Task: estimate the LDA result for ScTiN2 in P4/mmm.
Answer: DOS at the Fermi level 0.278 states/eV per atom, Fermi-surface average of vF 6.700 10⁵ m/s, GH 199.8 GPa, Young's modulus (Voigt–Reuss–Hill average) 480.8 GPa, second-order elastic constant C11 523.1 GPa and second-order elastic constant C12 163.5 GPa

Task: estimate the LDA result for Cs2CrCl4 in I4/mmm.
Answer: DOS at the Fermi level 0.120 states/eV per atom, spin polarization near the Fermi level 100 % and max. atomic spin moment ms 3.735 Bohr magnetons

Q: What does PBE give for HfNbNi2 in P4/mmm (at a pressure of 3 GPa)?
A: The DOS at the Fermi level is 1.035 states/eV per atom.

Q: What does LDA give for Mo2IrCu in Pmm2 (at a pressure of 4 GPa)?
A: The DOS at the Fermi level is 0.659 states/eV per atom and the Fermi-surface average of vF is 4.149 10⁵ m/s.